First-principles data

PbMnO(BO3) in Pnma by r2SCAN+U => percent expansion of the a axis for 1% volume expansion 1.15, per cent change in b-axis length for a unit-cell volume change of 1 per cent 0.19, percent change in lattice parameter c per 1% change in volume -0.34
silver(III) oxide in Fdd2 by r²SCAN => highest electromechanical coupling k² in the thickness-shear mode 1.3 %, max. e31,f (clamped film) 0.29 C m⁻², energy harvesting figure of merit in the optimum orientation 1.1 GPa
BiTaO4 in P-1, electrons by r2SCAN+SOC => peak relaxation-time-normalized power factor at 300 K 11 ×10¹⁰ W/(m K² s), peak relaxation-time-normalized power factor at 600 K 16 ×10¹⁰ W/(m K² s), peak relaxation-time-normalized power factor at 900 K 17 ×10¹⁰ W/(m K² s)
CoCrF6 in P-1, T/K = 600 by r2SCAN+U => ω at 50% κph accumulation (100 nm grains) 97 cm-1, ω at 90% κph accumulation (100 nm grains) 328 cm-1
SrAlSi5O2N7 in P1 by r²SCAN => refractive index for light polarized at θ = 53° from z and φ = 87° from x 1.875, refractive index for light polarized at θ = 52° from z and φ = −39° from x 1.904, refractive index for light polarized at θ = 60° from z and φ = −157° from x 1.917
InSiTe in R-3m by r2SCAN and r2SCAN+rVV10 => highest polar LO phonon frequency 289 cm-1
SrAlO(BO3) in Pccn by r²SCAN => √⟨u²⟩ per Cartesian component for Sr at 298 K 0.098 Å, √⟨u²⟩ per Cartesian component for Al at 298 K 0.082 Å, √⟨u²⟩ per Cartesian component for B at 298 K 0.088 Å, √⟨u²⟩ per Cartesian component for O at 298 K 0.104 Å
Sb2TeS5 in Cmcm by r2SCAN+SOC (remark: The undoped crystal's own electrons and holes change the coefficient by 10 μV/K or more up to 10¹⁹ per cm³ at 600 K and up to 10²⁰ at 900 K, and the second set's often at heavier doping and lower temperature too. Those values, of which some even have their sign reversed, hang on the gap, and on giving electrons and holes the same relaxation time. r2SCAN usually makes a gap too narrow. HSE06 gives these bands a gap of 0.65 eV) => thermopower of the undoped material at 300 K assuming DOS-proportional scattering -614 uV/K, thermopower of the undoped material at 600 K assuming DOS-proportional scattering -384 uV/K, thermopower of the undoped material at 900 K assuming DOS-proportional scattering -293 uV/K
BaPtSi3 in I4mm by r²SCAN => energy of the highest-frequency phonon mode 45 meV
cubic zirconium oxysulfide, hole carriers by HSE06+SOC => Seebeck coefficient at 900 K and a carrier concentration of 1e+18 cm⁻³ 725 uV/K, Seebeck coefficient at 900 K and a carrier concentration of 1e+19 cm⁻³ 527 uV/K, Seebeck coefficient at 900 K and a carrier concentration of 1e+20 cm⁻³ 333 uV/K, Seebeck coefficient at 900 K and a carrier concentration of 1e+21 cm⁻³ 158 uV/K
CaMoF5 in C2/c by r2SCAN+U => average vibrational frequency of the calcium atoms 226 cm-1, average vibrational frequency of the molybdenum atoms 237 cm-1, average vibrational frequency of the fluorine atoms 273 cm-1
V3B2 in P4/mbm by r²SCAN => average vibrational frequency of the vanadium atoms 306 cm-1, average vibrational frequency of the boron atoms 593 cm-1